PW91 run on MoRu2Al (Fm-3m) (remark: without LO-TO splitting) finished: highest zone-center phonon = 309 cm⁻¹
r2SCAN meta-GGA run on Na4PNCl2 (P3m1) finished: density of states within about 0.2 eV of the Fermi level = 0.169 states/eV per atom
r2SCAN meta-GGA run on Ag2PtGa (F-43m) finished: calculated band gap = 0.0 eV
r2SCAN+rVV10 run on NbBiCa2O6 (Pmm2, no. 25) finished: formation energy = -2.5 eV per atom